Simulation summary

When La5AlO9 (R3) is calculated with WC, the calculated smallest direct gap is 3.804 eV.